r²SCAN predicts that orthorhombic Sc2InAl2N5 (space group Imm2, orthorhombic) (Imm2 site ordering, fraction of unlike pairs = 68%) has an energy difference ΔE with respect to the Imm2 arrangement having 37% dissimilar-atom pairs of 41.53 meV/atom.